PuLaO5 in C2/c, No. 15; r2SCAN; E_hull: 52 meV atom⁻¹; cohesive energy per atom: 5.98 eV/atom; D_calc: 6.53 g cm⁻³; energy of formation including the spin-orbit interaction: -3.007 eV/atom
Rh2Ca2GeSi in P4mm, No. 99; r2SCAN (remark: metallic, and in good metals electrons carry most of the heat); ratio of bulk modulus to shear modulus: 1.51; longitudinal sound velocity: 5.11 km/s; transverse speed of sound: 3.03 km/s; vm: 3.36 km/s; Debye temperature (ΘD): 369 K; glass limit of κ_lat: 0.85 W/(m·K)
Al2CuRh4Mn in P4/mmm, No. 123; r2SCAN; largest spin magnetic moment in an atom-centered sphere: 3.77 Bohr magnetons
PdBiAgS3 in P212121, No. 19; HSE06; calculated band gap: 1.50 eV
La4O4SeS2 in Amm2, No. 38; HSE06; calculated minimum direct energy gap: 3.17 eV; bandgap calculated with spin–orbit coupling (SOC): 3.14 eV
Sr5N2Se2 in C2/m, No. 12; r2SCAN with spin–orbit coupling; valence-band spin splitting: 0.00 meV; VB spin-splitting coefficient α: 0.00 eV Å; conduction-electron spin splitting: 0.00 meV; conduction-band spin-splitting constant α: 0.00 eV Å
Sc7BBr12 in R-3, No. 148; HSE06; largest absolute integrated magnetization in any Sc atomic sphere: 0.53 Bohr magnetons; largest absolute integrated magnetization in any B atomic sphere: 0.13 Bohr magnetons
GaScO3 in Pnma, No. 62; r2SCAN shifted to the HSE06 gap; static refractive index n(0): 2.03; clamped-ion dielectric permittivity ε(∞): 4.13; n at 589 nm: 2.07; long-wavelength refractive-index anisotropy: 0.053; refractive-index anisotropy at 589 nm: 0.056; Abbe's number: 41
Mn5Ti3O16 in Cm; r2SCAN+U shifted to the HSE06 gap; 589 nm refractive index for polarization 4° off the c-axis: 2.50; refractive index at 589 nm nearly normal to the bc plane: 2.61; refractive index along the b axis at 589 nm: 2.63
Al3Cu2NiTi2Sc in Amm2, No. 38; r2SCAN; ε″ (interband, 3 eV): 14; ε″ (interband, 5 eV): 11
RuNaCs2OF5 in I4mm, No. 107; r2SCAN shifted to the HSE06 gap; index of refraction at 589 nm for light polarized perpendicular to the c-axis: 1.61; refractive index nc at 589 nm: 1.77
BaSi(BO3)2 in R-3; r2SCAN shifted to the HSE06 gap; static refractive index n(0): 1.70; clamped-ion dielectric permittivity ε(∞): 2.90; n at 589 nm: 1.72; long-wavelength refractive-index anisotropy: 0.041; refractive-index anisotropy at 589 nm: 0.043; Abbe's number: 74
CuTi2ZrN in P4/mmm, No. 123; r2SCAN; absolute value of the nuclear quadrupole coupling constant of titanium: 57.1 MHz; highest ν_NQR(Ti): 12.2 MHz; Cu-site Vzz: 0.92 ×10²¹ V/m²; Cu-site field-gradient asymmetry parameter: 0.00; absolute value of the nuclear quadrupole coupling constant of copper: 4.87 MHz; highest ν_NQR(Cu): 2.44 MHz
AcK2CsI6 in R3, No. 146; r2SCAN+rVV10; E_hull: 70 meV atom⁻¹; cohesive energy per atom: 3.24 eV/atom; D_calc: 3.84 g cm⁻³; energy of formation including the spin-orbit interaction: -1.702 eV/atom
Pt5Mn2Ge in Pbam, No. 55; r2SCAN; electron occupation of the 3d subshell per manganese atom: 5.5; Mn 3d-band center vs. EF (occupied states): -3.14 eV; electron occupation of the 5d subshell per platinum atom: 9.1; Pt 5d-band center vs. EF (occupied states): -3.73 eV; electron occupation of the 4s subshell per germanium atom: 1.4; Ge 4s-band center vs. EF (occupied states): -10.13 eV
SnMnK2Cl6 in P-1, No. 2; r2SCAN+U+rVV10; conduction-band density-of-states effective mass: 1.7 m0; electron effective density of states (Nc) at 300 K: 5.7e+19 per cm³; energy distance to the next-lowest conduction band with the same spin orientation: 0.23 eV; hole eff. mass: 1.5 m0; density of states effective mass of holes: 1.7 m0; valence-band effective DOS at 300 K: 5.3e+19 per cm³